compound & space group & case & theory & remark & electronic density of states near the Fermi level (within about 0.4 eV) [states/eV per atom] \\
\hline
NaCl-type indium phosphide & - & tin atom occupying an indium lattice site (Sn$_{\mathrm{In}}$), 1 out of 16 & r²SCAN & doubtful & 0.425 \\
δ′-niobium nitride & P6$_{3}$/mmc & phosphorus atom occupying a nitrogen lattice site (P$_{\mathrm{N}}$), doped with 5.56% phosphorus & PBE & - & 0.250 \\
Ta$_{6}$CN$_{2}$ & P-31m & neutral vacant nitrogen site (Va$_{\mathrm{N}}$), supercell size: 27 atoms & PBEsol & - & 0.448 \\
NiAl & R-3m & neutral Ni-on-Al antisite, 32-atom cell & PBE & - & 0.571 \\